Simulation summary

Si₂H₆ adsorption complex on clean Ir(111), coverage 0.98 per nm², reacted: split into Si2H2 (on Ir) and 4 × H (on Ir), 4 Si-H bonds opened by rev-vdW-DF2 (remark: the same calculation in r2SCAN+rVV10 missed its lab check) → reactive adsorption energy relative to the gas-phase molecule (negative = exothermic) -5.35 eV
butanal adsorbed on amorphous SiO2 with 4.1 Si-CH3 per nm², coverage 0.69 per nm², reacted: C5H11O (with CH3 from the surface, on Si) by rev-vdW-DF2//r2SCAN+rVV10 (remark: not checked against measurements; one small patch, and a learned potential made the glass; other products may be lower) → reactive adsorption energy relative to the gas-phase molecule (negative = exothermic) -1.82 eV
iPrOH adsorbed on bare TiN(111), ending in Ti, coverage 1.08 per nm², reacted: split into C3H7O (on Ti) and H (on Ti), 1 O-H bond opened by rev-vdW-DF2 (remark: the same calculation in r2SCAN+rVV10 missed its lab check; other products may be lower) → reactive adsorption energy relative to the gas-phase molecule (negative = exothermic) -4.35 eV
BF₃/Si(100) adsorption system, bare p(2×2) substrate with buckled dimers, coverage 0.85 per nm², reacted: split into BF2 (on Si) and F (on Si), 1 B-F bond opened by RPBE-D3//r2SCAN+rVV10 (remark: the same calculation in r2SCAN+rVV10 missed its lab check; other products may be lower) → reactive adsorption energy relative to the gas-phase molecule (negative = exothermic) -1.34 eV
H₂O₂ on O-precovered Mo(110) (half monolayer, threefold hollows, 2×1 periodicity), coverage 0.89 per nm², reacted: split into 2 × OH (on Mo), 1 O-O bond opened by r2SCAN+rVV10 (remark: not checked against measurements; other products may be lower) → reactive adsorption energy relative to the gas-phase molecule (negative = exothermic) -6.39 eV
AlMe3 adsorbed on amorphous Al2O3 with 7.2 OH per nm², coverage 0.90 per nm², reacted: split into AlC2H6 (on O) and CH3 (on Al), 1 Al-C bond opened by RPBE-D3//r2SCAN+rVV10 (remark: not checked against measurements; one small patch, and a learned potential made the glass; counts from the monomer, though the vapour can be largely dimers; the surface is metastable, as it has a lower form; other products may be lower) → reactive adsorption energy relative to the gas-phase molecule (negative = exothermic) -1.66 eV
SiCl4 adsorbed on bare bixbyite In2O3(111), coverage 0.56 per nm², reacted: split into SiCl3 (on O) and Cl (on In), 1 Si-Cl bond opened by ωB97M-V//r2SCAN+rVV10 (remark: not checked against measurements; other products may be lower) → reactive adsorption energy relative to the gas-phase molecule (negative = exothermic) -3.42 eV
B₂H₆ on O-precovered W(110) (half monolayer, threefold hollows, 2×1 periodicity), coverage 0.88 per nm², reacted: 1 of its H on 2 W, 1 of its B on 3 W, 2 of its H on 1 W, 1 of its B on 1 W, rearranged, and in the adsorbate 1 B-H bond opened by RPBE (remark: not checked against measurements; other products may be lower) → reactive adsorption energy relative to the gas-phase molecule (negative = exothermic) -0.34 eV
SiI₄(ads) on a-HfO₂, OH site density 6.7 /nm², coverage 0.84 per nm², reacted: split into SiI3 (on O) and I (on Hf), 1 I-Si bond opened by HSE06-D3//r2SCAN+rVV10 (remark: not checked against measurements; one small patch, and a learned potential made the glass; other products may be lower) → reactive adsorption energy relative to the gas-phase molecule (negative = exothermic) -2.90 eV
ZnEt2 adsorbed on Ge(100)-(2×1), with one H on each dimer atom, coverage 0.78 per nm², reacted: split into ZnC2H5 (on Ge) and C2H5 (on Ge), 1 Zn-C bond opened by rev-vdW-DF2//r2SCAN+rVV10 (remark: not checked against measurements; other products may be lower) → reactive adsorption energy relative to the gas-phase molecule (negative = exothermic) -0.70 eV
AlMe2(OiPr) adsorbed on Si0.5Ge0.5(100)-(2×1), with one Cl on each dimer atom, coverage 0.82 per nm², reacted: split into AlC4H10OCl (with Cl from the surface, unbound) and CH3 (on Ge), 1 Al-C bond opened by r2SCAN+rVV10 (remark: not checked against measurements; one random arrangement of the alloy; counts from the monomer, though the vapour can be largely dimers; other products may be lower) → reactive adsorption energy relative to the gas-phase molecule (negative = exothermic) -1.57 eV
HCl adsorbed on fluorinated hexagonal La2O3(0001), with 15.0 F per nm², coverage 0.83 per nm², reacted: split into Cl (on La) and H (on F), 1 Cl-H bond opened by ωB97M-V//r2SCAN+rVV10 (remark: not checked against measurements; one of several forms of this termination; the surface is metastable, as it has a lower form; other products may be lower) → reactive adsorption energy relative to the gas-phase molecule (negative = exothermic) -0.45 eV
F₂ on amorphous Si₃N₄ (4.3 NH₂ and 4.3 NH per nm²), coverage 0.86 per nm², reacted: split into 2 × F (on Si), 1 F-F bond opened by r2SCAN+rVV10 (remark: not checked against measurements; one small patch, and a learned potential made the glass; the surface is metastable, as it has a lower form) → reactive adsorption energy relative to the gas-phase molecule (negative = exothermic) -5.67 eV
Ta(NtBu)(NEt2)3 adsorbed on bare C54-TiSi2(001), coverage 0.64 per nm², reacted: split into TaC12H29N3 (on Si and Ti) and C4H10N (on Si and Ti), 1 Ta-N bond opened by r2SCAN+rVV10 (remark: not checked against measurements; the thin slab distorts; the surface is metastable, as it has a lower form; other products may be lower) → reactive adsorption energy relative to the gas-phase molecule (negative = exothermic) -3.26 eV
butanal adsorbed on Ru(0001), with a full layer of H in fcc hollows, coverage 0.99 per nm², reacted: C4H9O (with H from the surface, on Ru) by r2SCAN+rVV10 (remark: not checked against measurements; other products may be lower) → reactive adsorption energy relative to the gas-phase molecule (negative = exothermic) -1.18 eV
SiHCl₃ adsorbate on a hydroxylated Y₂O₃(111) surface (bixbyite structure) with a bridging OH coverage of 3.1 per nm², coverage 0.52 per nm², reacted: split into SiHCl2 (on O) and Cl (on Y), 1 Si-Cl bond opened by ωB97M-V//r2SCAN+rVV10 (remark: not checked against measurements; other products may be lower) → reactive adsorption energy relative to the gas-phase molecule (negative = exothermic) -3.62 eV
ZrCp(NMe2)3 adsorbed on bare rutile TiO2(110), coverage 0.87 per nm², reacted: split into ZrC9H17N2 (on O and Ti) and C2H6N (on Ti), 1 Zr-N bond opened by ωB97M-V//r2SCAN+rVV10 (remark: not checked against measurements; depends on the slab's thickness; other products may be lower) → reactive adsorption energy relative to the gas-phase molecule (negative = exothermic) -4.70 eV
EtOH adsorbed on bare AlN(10-10), coverage 1.08 per nm², reacted: split into C2H5O (on Al) and H (on N), 1 O-H bond opened by HSE06-D3//r2SCAN+rVV10 (remark: not checked against measurements; other products may be lower) → reactive adsorption energy relative to the gas-phase molecule (negative = exothermic) -3.33 eV